Computed values

Crystal; Symmetry; Theory; Energy relative to the P-42m structure [meV/atom]
defect chalcopyrite ZnGa2S4; I-4; CHGNet 0.3.0 (machine-learned potential); 0.93